Crystal & Space group & Functional & Electron effective mass [m_e] & experiment \\
\hline
Na$_{3}$Pr$_{2}$TbTe$_{6}$ & C2/m & r²SCAN+rVV10 & 0.44 & - \\
MgP$_{2}$ & P4$_{3}$2$_{1}$2 & r2SCAN meta-GGA & 0.99 & - \\
KCeBr4 & C2/m & r²SCAN+rVV10 & 22.00 & - \\
Cu$_{2}$MoO$_{4}$ & Fd$\bar{3}$m & r2SCAN meta-GGA & 2.00 & - \\
SrMgGe & Pnma & r2SCAN meta-GGA & 0.29 & - \\
K3FeAs2 & Ibam & r²SCAN+rVV10 & 2.50 & - \\
Na$_{4}$O$_{4}$V & P$\bar{1}$ & r²SCAN+U & 0.81 & - \\
CuF$_{6}$Fr$_{2}$Tl & Fm$\bar{3}$m & r2SCAN meta-GGA & 7.90 & - \\
F$_{17}$Mn$_{12}$O$_{7}$ & P1 & r²SCAN+U & 5.20 & - \\
BrCl$_{5}$Rb$_{2}$Tc & I4mm & r²SCAN+rVV10 & 2.60 & - \\
C$_{8}$H$_{12}$N$_{2}$O$_{6}$ & P2$_{1}$ & r²SCAN+rVV10 & 3.40 & - \\
O$_{6}$PuS & P2$_{1}$/c & r2SCAN meta-GGA & 16.00 & - \\
C$_{12}$H$_{8}$CoN$_{2}$O$_{6}$ & C2/c & r²SCAN+rVV10 & 6.80 & - \\
Cl$_{4}$CsInTl$_{2}$ & P2/m & r²SCAN+rVV10 & 0.45 & - \\
Li2ScNpCl8 & P2/m & r²SCAN+rVV10 & 1.80 & - \\
NaHgAlCl6 & C2 & r²SCAN+rVV10 & 0.67 & - \\
O$_{2}$Si & P$\bar{1}$ & r2SCAN meta-GGA & 0.66 & O2Si (amorphous): electron mass 0.5 m_e (film, tunnelling effective mass, thermally grown thin oxide, Fowler-Nordheim tunnelling) \\
Al$_{2}$O$_{10}$Rb$_{2}$Si$_{3}$ & Fdd2 & r2SCAN meta-GGA & 0.48 & - \\
Ba$_{2}$HfS$_{4}$ & P2$_{1}$/m & r²SCAN+rVV10 & 0.72 & - \\
RbInPo2 & I4/mcm & r²SCAN+rVV10 & 0.26 & - \\
AtGdSe & Pmmn & r²SCAN+rVV10 & 5.30 & - \\
N$_{2}$ScY & P4/mmm & r2SCAN meta-GGA & 0.24 & - \\
C$_{8}$H$_{8}$N$_{4}$S & P$\bar{1}$ & r²SCAN+rVV10 & 7.60 & - \\
Br$_{2}$CdCl$_{6}$Ga$_{2}$ & P$\bar{3}$ & r²SCAN+rVV10 & 0.48 & - \\